Compound	Symmetry	Theory	Result
KNa2CrH6	P21/c	r2SCAN shifted to the HSE06 gap	refractive index at long wavelengths 1.74; electronic permittivity 3.04; refractive index at 589 nm 1.79; birefringence at long wavelengths 0.002; birefringence at 589 nm 0.002; Abbe number 21
Ba2MnP2	#72	r2SCAN+rVV10	bulk over shear modulus 2.16; longitudinal sound speed 4.00 km/s; transverse sound speed 2.14 km/s; mean sound speed 2.39 km/s; Debye temperature 234 K; minimum lattice thermal conductivity 0.50 W/(m K)
Co2In9	P21/c	r2SCAN meta-GGA	volume 21.1 Å³/atom
AcMgSnBr	#166	r2SCAN+rVV10	distance to the next valence band 0.00 eV